Simulation summary

Crystal & Case & Theory & Remark & Result \\
\hline
Zr substituting for one Ti atom at a depth of 0.2 Å in Si/Ti-terminated Ti5Si3(0001) & - & r²SCAN+rVV10 on rescaled rev-vdW-DF2 geometries & the same calculation in rev-vdW-DF2 missed its lab check on pure metals; the slab may have a lower magnetic state & substitution energy E_sub (Zr on the Ti site, elemental solid reference states) -0.13 eV; E_segr from a like site at 5.1 Å depth to this site (negative if exothermic) -0.03 eV \\
Zr in place of one Al atom in the top plane of the Al/Ni-terminated NiAl(110) surface & - & RPBE on rescaled rev-vdW-DF2 geometries & the same calculation in rev-vdW-DF2 missed its lab check on pure metals & substitution energy E_sub (Zr on the Al site, elemental solid reference states) 0.21 eV; E_segr from a like site at 4.2 Å depth to this site (negative if exothermic) -0.78 eV \\
Ag substituting for one Si atom at a depth of 0.5 Å in Si/Ti-terminated C54-TiSi2(131) & axes a < b < c & r²SCAN+rVV10 on rescaled rev-vdW-DF2 geometries & the same calculation in rev-vdW-DF2 missed its lab check on pure metals & substitution energy E_sub (Ag on the Si site, elemental solid reference states) 0.94 eV; E_segr from a like site at 4.6 Å depth to this site (negative if exothermic) -1.48 eV \\
Ir substituting for one Mo atom at a depth of 4.1 Å in Si-terminated Mo3Si(110) & - & r²SCAN+rVV10 on rescaled rev-vdW-DF2 geometries & the same calculation in rev-vdW-DF2 missed its lab check on pure metals & substitution energy E_sub (Ir on the Mo site, elemental solid reference states) 0.74 eV \\
Mg in place of one Ni atom 3.3 Å below the Ni/Si-terminated NiSi(010) surface & axes b < a < c & RPBE on rescaled rev-vdW-DF2 geometries & the same calculation in rev-vdW-DF2 missed its lab check on pure metals & substitution energy of Mg for Ni relative to solid Mg and ferromagnetic bulk Ni 2.35 eV; E_segr from a like site at 5.0 Å depth to this site (negative if exothermic) -0.11 eV \\
As substituting for one Zr atom at a depth of 4.3 Å in Si-terminated ZrSi2(021) & axes c < a < b & rev-vdW-DF2 & this method missed its lab check on pure metals & As-on-Zr defect formation energy E_f (chemical potentials: gas-phase AsH3 − 3/2 H2 for As, elemental solid for Zr) 3.60 eV \\
single Br_N substitution 4.8 Å below the N-terminated (10-11) surface of ε-TaN & - & RPBE on rescaled rev-vdW-DF2 geometries & the same calculation in rev-vdW-DF2 missed its lab check on pure metals & substitution energy of Br for N, Br from gaseous HBr minus ½ H2, N returned to gaseous NH3 minus 3/2 H2 7.55 eV \\
single Rh-for-Si substitution 5.0 Å under the mixed Si–Ti termination of TiSi(210) & axes b < c < a & r²SCAN+rVV10 on rescaled rev-vdW-DF2 geometries & the same calculation in rev-vdW-DF2 missed its lab check on pure metals & substitution energy E_sub (Rh on the Si site, elemental solid reference states) 0.99 eV \\